{"formula": "Zr2TiAu", "sg": "P4/mmm", "case": "lattice fixed to that of Zr2TiCu", "xc": "r2SCAN+rVV10", "D(E) averaged from about 0.2 eV below to about 0.2 eV above EF [states/eV per atom]": 0.794}
{"formula": "CdZn5S4Te2", "sg": "Cm", "xc": "r2SCAN+rVV10", "CBM effective mass [m₀]": 0.17}
{"formula": "BeCu2Br2Cl2", "sg": "Fmm2", "xc": "PBEsol", "direction-averaged hole mass mh (harmonic mean) [m₀]": 1.267, "modulus of rigidity (Hill average) [GPa]": 13.92, "VRH Young's modulus [GPa]": 36.42, "highest zone-center phonon frequency of the computed cell [1/cm]": 540.0, "energy of mixing ΔE_mix (reference states: BeCu2Cl4 and BeCu2Br4, both in space group I-42m) [meV/atom]": 2.552, "Poisson's ratio (Hill)": 0.308}
{"formula": "Mg2CdZn3O6", "sg": "P3m1", "xc": "MACE-MPA-0 (machine-learned potential)", "mean atomic volume [Å3/atom]": 10.5}
{"formula": "Sc2MnRu2Sn", "sg": "C2/m", "xc": "r2SCAN", "average distance between Mn and its 8 nearest neighbours [Å]": 2.818}
{"formula": "ordered HgS0.75Te0.125Se0.125", "sg": "Pm", "xc": "PBEsol", "remark": "without LO-TO splitting", "maximum zone-center phonon frequency (no LO-TO splitting) [1/cm]": 274}
{"formula": "Mn3Sn", "sg": "P4mm", "xc": "WC", "total magnetic moment per atom [μB/atom]": 0.00}
{"formula": "Be4SeO7", "sg": "F-43m", "xc": "B1WC", "theoretical energy gap [eV]": 1.70}
{"formula": "zinc-blende BeS", "sg": "F-43m", "xc": "PET-OMat-S (machine-learned potential)", "directionally averaged lattice thermal conductivity κL at 300 K [W/m·K]": 164.9, "orientation-averaged phonon thermal conductivity at 300 K for isotopically pure material [W/m·K]": 178.1}
{"formula": "VIr3", "sg": "Pm-3m", "case": "+3% uniaxial strain along [001]", "xc": "WC", "theoretical energy gap [eV]": 0.00}
{"formula": "CuNbAl2", "sg": "P4/mmm", "xc": "HSE06", "D(E) averaged from about 0.2 eV below to about 0.2 eV above EF [states/eV per atom]": 0.177, "average band velocity magnitude at EF [10⁵ m/s]": 8.531}
{"formula": "NbIr", "sg": "P2/m", "xc": "HSE06", "remark": "without LO-TO splitting", "maximum zone-center phonon frequency (no LO-TO splitting) [1/cm]": 210}
{"formula": "Y2CuAgSn", "sg": "Amm2", "case": "at 2 GPa", "xc": "PET-OMAD-S (machine-learned potential)", "lowest zone-centre optic mode frequency (negative when imaginary) [1/cm]": 92.13}
{"formula": "BaAuMg2Si", "sg": "I4mm", "case": "lattice fixed to that of BaAuIn2Si", "xc": "r2SCAN", "electron-phonon resistivity at 300 K [μΩ cm]": 20.4}
{"formula": "CsRb2AsF6", "sg": "R3", "xc": "PBEsol", "remark": "doubtful: two programs disagree under PBEsol", "CBM effective mass [m₀]": 1.94}
{"formula": "KCaP", "sg": "P-62m", "xc": "HSE06", "CBM effective mass [m₀]": 0.17}